r2SCAN+D3 gives Ca(OH)Cl·5H2O [C2, monoclinic] a net magnetic moment μ of 0.0 μB/atom. GGA-PBE predicts that Gd1 Pd1 Sb1 [P63mc, hexagonal] has a net magnetic moment μ of 2.3 μB/atom. r²SCAN gives As2 Na1 Pr1 Rb2 [P-4m2, tetragonal] (remark: 4f moments left out) a net magnetic moment μ of 0.0 μB/atom. r²SCAN gives HfCoAs [F-43m] a net magnetic moment μ of 0.0 μB/atom. r2SCAN+rVV10 predicts that BaSbP [P21/m] has a net magnetic moment μ of 0.0 μB/atom. r²SCAN predicts that cubic perovskite KNiF3 has a net magnetic moment μ of 0.0 μB/atom. r2SCAN+U predicts that K7Mn7Sb3O18 [P-1] has a net magnetic moment μ of 0.0 μB/atom. GGA-PBE gives O6 Pb3 W1 [P21, monoclinic] a net magnetic moment μ of 0.0 μB/atom.